Rb4GaVF12 (space group P-3m1), +3% uniaxial strain along [0001] | PBE (remark: doubtful) | hole effective mass (harmonic mean over directions): 6.612 mₑ
La4O4SSe (space group P2/m, #10) | RPBE | hole effective mass (harmonic mean over directions): 1.320 mₑ
anatase titania (space group I41/amd, #141), (110)-plane biaxial strain: +0.5% | PBEsol (remark: doubtful) | hole effective mass (harmonic mean over directions): 1.415 mₑ; vs lab value: unstrained TiO2 (anatase, I41/amd): hole mass 0.8 m_e (298 K)
LaBiAl2O6 (space group R32) | PBEsol | hole effective mass (harmonic mean over directions): 1.727 mₑ
ordered Ga1.5Al0.5O3 (space group Cm, #8), (001)-plane biaxial strain: -1.6% | PBEsol | hole effective mass (harmonic mean over directions): 2.857 mₑ | strain energy: 5.953 meV per atom | mean in-plane stress σ_∥ (positive = tensile): -5.404 GPa
ordered Hf0.4Zr0.6O2 (space group I4/mmm, #139), +3% equibiaxial strain in (001), other strain components zero | PBE | hole effective mass (harmonic mean over directions): 0.714 mₑ | mean in-plane stress σ_∥ (positive = tensile): 16.63 GPa
NaLiBi2F12 (space group R-3m, #166) | PBE (remark: doubtful) | hole effective mass (harmonic mean over directions): 4.387 mₑ
Pb2HfSnO6 (space group P4mm) | PBEsol | hole effective mass (harmonic mean over directions): 0.922 mₑ
BaSeTe (space group Cc) | PBEsol (remark: doubtful) | hole effective mass (harmonic mean over directions): 1.069 mₑ
cubic double perovskite Cs2NaBiI6, (111)-plane biaxial strain: -1.5% | r2SCAN (remark: doubtful) | hole effective mass (harmonic mean over directions): 0.977 mₑ
GeScSbTe4, nanosheet | PBE | hole effective mass (harmonic mean over directions): 0.285 mₑ
SnHfO2S (space group P4/mmm) | GLLB-SC | hole effective mass (harmonic mean over directions): 0.157 mₑ
demicheleite-(Cl) (bismuth sulfide chloride), (001)-plane biaxial strain: +0.5% | PBE+D3(BJ) | hole effective mass (harmonic mean over directions): 0.752 mₑ | strain energy: 0.132 meV per atom | mean in-plane stress σ_∥ (positive = tensile): 0.184 GPa
tin(IV) sulfide (SnS2), nanosheet | PBEsol | hole effective mass (harmonic mean over directions): 0.447 mₑ
BST 50/50 (BaSrTi2O6) (space group Cm, #8), (010)-plane biaxial strain: +1.6% | PBEsol (remark: doubtful) | hole effective mass (harmonic mean over directions): 1.221 mₑ
scandium orthoaluminate (ScAlO3) (space group R-3, #148) | LDA (remark: doubtful) | hole effective mass (harmonic mean over directions): 1.926 mₑ
ordered In0.8Al0.2P (space group R3m, #160), (10-10)-plane biaxial strain: +2.4% | PBEsol | hole effective mass (harmonic mean over directions): 0.123 mₑ
ordered As2Se1.5S1.5, nanosheet | PBE | hole effective mass (harmonic mean over directions): 0.521 mₑ
BaCaZr2O6 (space group I-42m, #121), in the unit cell of BaSrZr2O6 | PBEsol (remark: doubtful) | hole effective mass (harmonic mean over directions): 1.335 mₑ
Cd2Mg3Se2Te3 (space group Cm, #8) | PBE (remark: doubtful) | hole effective mass (harmonic mean over directions): 0.354 mₑ
CuGaSiO4 (space group Cc, #9), (001)-plane biaxial strain: -1% | PBE | hole effective mass (harmonic mean over directions): 3.909 mₑ | strain energy: 1.140 meV per atom | mean in-plane stress σ_∥ (positive = tensile): -1.575 GPa
Ti2N2O (space group Cmc21, #36), +1% [100] uniaxial strain | PBE (remark: doubtful) | hole effective mass (harmonic mean over directions): 1.970 mₑ
cubic perovskite rubidium trifluorozincate | PBEsol (remark: doubtful) | hole effective mass (harmonic mean over directions): 1.153 mₑ
ordered Ge0.5Si0.5O2 (space group Pmn21, #31), shear strain of +4.5% between the [001] and [100] directions | PBEsol | hole effective mass (harmonic mean over directions): 1.256 mₑ | strain energy: 9.689 meV per atom | shearing stress: 7.971 GPa